Calculated properties

[hybrid DFT (HSE06)] Mn2ZnC, film with its surfaces parallel to the (11-20) planes, about 8 Å thick (on the ordered crystal's own axes), with Cr for the outermost Mn (remark: doubtful): work function = 4.34 eV